Computed values

Within PBEsol on rescaled r²SCAN geometries, Ar trapped at a vacancy of N in trigonal Ta₂N in P3̄1m (lowest-energy N site) (remark: not checked against measurements; the lowest interstitial has a host atom off its site, which may take a high barrier to reach; in the undisturbed crystal it would dissolve less, bind to vacancies more strongly and perhaps move faster) is found to have a base-10 logarithm of the number of vacancies per host atom needed to bind half of the argon atoms at 100 °C of -17.1, a base-10 logarithm of the number of vacancies per host atom needed to bind half of the argon atoms at 400 °C of -9.8 and a base-10 logarithm of the number of vacancies per host atom needed to bind half of the argon atoms at 800 °C of -6.4.
Within r²SCAN+rVV10 on rescaled r²SCAN geometries, Ar trapped at a vacancy in Pt in Fm-3m (remark: not checked against measurements; run without spin, though r2SCAN would give the crystal moments; the small cell strains the interstitial, raising its energy) is found to have a base-10 logarithm of the number of vacancies per host atom needed to bind half of the argon atoms at 100 °C of -76.9, a base-10 logarithm of the number of vacancies per host atom needed to bind half of the argon atoms at 400 °C of -42.2 and a base-10 logarithm of the number of vacancies per host atom needed to bind half of the argon atoms at 800 °C of -26.2.
Within RPBE on rescaled r²SCAN geometries, Ar trapped at a vacancy of N in hexagonal TaN in P6̄m2 (remark: not checked against measurements; the small cell strains the interstitial, raising its energy; a lower, broken-up form of the interstitial isn't counted) is found to have a base-10 logarithm of the number of vacancies per host atom needed to bind half of the argon atoms at 100 °C of -94.3, a base-10 logarithm of the number of vacancies per host atom needed to bind half of the argon atoms at 400 °C of -52.1 and a base-10 logarithm of the number of vacancies per host atom needed to bind half of the argon atoms at 800 °C of -32.5.